Computed values

compound & space group & method & result \\
\hline
SrSnTeO$_6$ & P312, trigonal & r2SCAN & electron Fröhlich coupling constant 2.12; electron polaron binding energy E$_p$ 122 meV; polaron effective mass m*$_p$ (electron) 0.66 m_e; Fröhlich polaron coupling constant for holes 6.98; mean polar LO phonon energy 56 meV \\
Pt$_2$SeS & P$\bar{4}$m2, tetragonal & r2SCAN & static dielectric constant ε$_0$ 14.9 \\